In2 Pt9 Sn1 [P4/mmm] was studied in r2SCAN, where its avg. Bader charge (Pt) equals -0.39 e, its avg. Bader charge (In) equals 1.14 e and its avg. Bader charge (Sn) equals 1.24 e.

B4 Gd1 Mn1 [Pbam] was studied in r2SCAN, where its avg. Bader charge (Gd) equals 1.60 e, its avg. Bader charge (Mn) equals 0.71 e and its avg. Bader charge (B) equals -0.58 e.

Within r2SCAN+rVV10, La4 P2 Sn1 [Cmcm] is found to have an avg. Bader charge (La) of 1.40 e, an avg. Bader charge (Sn) of -1.91 e and an avg. Bader charge (P) of -1.85 e.

Within r2SCAN, Al2 La1 Pt4 Zn1 [R$\bar{3}$m] is found to have an avg. Bader charge (La) of 1.68 e, an avg. Bader charge (Pt) of -1.61 e, an avg. Bader charge (Zn) of 0.67 e and an avg. Bader charge (Al) of 2.05 e.

Within r2SCAN, Ag2 Al4 Ca3 [C2/m] is found to have an avg. Bader charge (Ca) of 1.35 e, an avg. Bader charge (Ag) of -1.40 e and an avg. Bader charge (Al) of -0.31 e.

Eu4 Ge4 O11 [Cmm2] was studied in r2SCAN, where its avg. Bader charge (Eu) equals 1.77 e, its avg. Bader charge (Ge) equals 2.00 e and its avg. Bader charge (O) equals -1.37 e.

As8 Au1 Ni3 [R$\bar{3}$] was studied in r2SCAN, where its avg. Bader charge (Ni) equals 0.12 e, its avg. Bader charge (Au) equals -0.30 e and its avg. Bader charge (As) equals -0.01 e.

Ru2 Si2 Sr1 Y1 [P4mm] was studied in r2SCAN, where its avg. Bader charge (Sr) equals 1.30 e, its avg. Bader charge (Y) equals 1.52 e, its avg. Bader charge (Ru) equals -1.06 e and its avg. Bader charge (Si) equals -0.35 e.

Within r2SCAN+rVV10, Ba2WS5 [I4mm] is found to have an avg. Bader charge (Ba) of 1.52 e, an avg. Bader charge (W) of 1.85 e and an avg. Bader charge (S) of -0.98 e.

As1 Sb1 Se2 Y4 [P2/m] was studied in r2SCAN+rVV10, where its avg. Bader charge (Y) equals 1.74 e, its avg. Bader charge (Sb) equals -1.83 e, its avg. Bader charge (As) equals -1.98 e and its avg. Bader charge (Se) equals -1.58 e.

Within r2SCAN, La4 Pt3 [R$\bar{3}$c] is found to have an avg. Bader charge (La) of 1.40 e and an avg. Bader charge (Pt) of -1.86 e.

Ba3 Ga2 [P6$_{3}$/m] was studied in r2SCAN, where its avg. Bader charge (Ba) equals 1.01 e and its avg. Bader charge (Ga) equals -1.51 e.

Within r2SCAN, Fe1 Ni1 Rh1 V1 [Pmmm] is found to have an avg. Bader charge (V) of 1.11 e, an avg. Bader charge (Fe) of 0.22 e, an avg. Bader charge (Ni) of -0.40 e and an avg. Bader charge (Rh) of -0.92 e.

Within r2SCAN, CuTi4Se8 [F-43m] is found to have an avg. Bader charge (Cu) of 0.48 e, an avg. Bader charge (Ti) of 1.71 e and an avg. Bader charge (Se) of -0.91 e.

Rb2AsF6 [Fm-3m] was studied in r2SCAN, where its avg. Bader charge (Rb) equals 0.92 e, its avg. Bader charge (As) equals 2.51 e and its avg. Bader charge (F) equals -0.73 e.

Within r2SCAN, Ba1 In2 La1 Pd4 [P$\bar{6}$m2] is found to have an avg. Bader charge (Ba) of 1.25 e, an avg. Bader charge (La) of 1.56 e, an avg. Bader charge (Pd) of -0.83 e and an avg. Bader charge (In) of 0.26 e.

Within r2SCAN, Cr3 Ga1 [Pm$\bar{3}$n] is found to have an avg. Bader charge (Cr) of 0.27 e and an avg. Bader charge (Ga) of -0.80 e.

K1 Na1 Pd1 Te2 [Cmc2$_{1}$] was studied in r2SCAN+rVV10, where its avg. Bader charge (K) equals 0.77 e, its avg. Bader charge (Na) equals 0.84 e, its avg. Bader charge (Pd) equals -0.26 e and its avg. Bader charge (Te) equals -0.68 e.

Ce1 Cs3 F6 [Fm$\bar{3}$m] was studied in r2SCAN+U, where its avg. Bader charge (Cs) equals 0.93 e, its avg. Bader charge (Ce) equals 2.27 e and its avg. Bader charge (F) equals -0.84 e.

Ge2 Pt2 Rh1 Y1 [P$\bar{3}$m1] was studied in r2SCAN, where its avg. Bader charge (Y) equals 1.87 e, its avg. Bader charge (Rh) equals -0.19 e, its avg. Bader charge (Pt) equals -1.23 e and its avg. Bader charge (Ge) equals 0.39 e.

Within r2SCAN+U, Bi2 Cr2 Ga2 O9 [Pbam] is found to have an avg. Bader charge (Bi) of 1.93 e, an avg. Bader charge (Ga) of 1.97 e, an avg. Bader charge (Cr) of 1.88 e and an avg. Bader charge (O) of -1.28 e.

Pd5Cu3 [Cmmm] was studied in r2SCAN, where its avg. Bader charge (Pd) equals -0.17 e and its avg. Bader charge (Cu) equals 0.28 e.

Al2 Pd5 [Pnma] was studied in r2SCAN, where its avg. Bader charge (Pd) equals -0.76 e and its avg. Bader charge (Al) equals 1.91 e.

Br8 Co2 Cs1 Pu1 [R$\bar{3}$] was studied in r2SCAN+U, where its avg. Bader charge (Cs) equals 0.89 e, its avg. Bader charge (Co) equals 1.09 e, its avg. Bader charge (Pu) equals 2.00 e and its avg. Bader charge (Br) equals -0.63 e.

Ir9 Ti2 Zn1 [P4/mmm] was studied in r2SCAN, where its avg. Bader charge (Ti) equals 1.64 e, its avg. Bader charge (Ir) equals -0.44 e and its avg. Bader charge (Zn) equals 0.71 e.

Within r2SCAN, Ca2 Cu1 N1 Se1 [P4/mmm] is found to have an avg. Bader charge (Ca) of 1.46 e, an avg. Bader charge (Cu) of 0.26 e, an avg. Bader charge (N) of -1.72 e and an avg. Bader charge (Se) of -1.47 e.

Al2 Ge2 Y3 [Immm] was studied in r2SCAN, where its avg. Bader charge (Y) equals 1.53 e and its avg. Bader charge (Ge) equals -2.38 e.

Within r2SCAN+rVV10, C2H14F4O5SZr [P-1] is found to have an avg. Bader charge (Zr) of 2.85 e, an avg. Bader charge (H) of 0.41 e, an avg. Bader charge (C) of -0.19 e, an avg. Bader charge (O) of -1.29 e, an avg. Bader charge (S) of 1.24 e and an avg. Bader charge (F) of -0.77 e.

N5 Nb4 [I4/m] was studied in r2SCAN, where its avg. Bader charge (Nb) equals 2.07 e and its avg. Bader charge (N) equals -1.66 e.

Ga3 Hf1 Ru4 [Pmmm] was studied in r2SCAN, where its avg. Bader charge (Hf) equals 1.62 e, its avg. Bader charge (Ru) equals -0.74 e and its avg. Bader charge (Ga) equals 0.45 e.

Cl5 Na1 Pa1 [C2/c] was studied in r2SCAN+rVV10, where its avg. Bader charge (Na) equals 0.90 e, its avg. Bader charge (Pa) equals 2.50 e and its avg. Bader charge (Cl) equals -0.68 e.

C$_{5}$H$_{6}$BiCl$_{4}$N [Cc] was studied in r2SCAN+rVV10, where its avg. Bader charge (N) equals -1.34 e, its avg. Bader charge (H) equals 0.20 e, its avg. Bader charge (Bi) equals 1.73 e, its avg. Bader charge (C) equals 0.19 e and its avg. Bader charge (Cl) equals -0.64 e.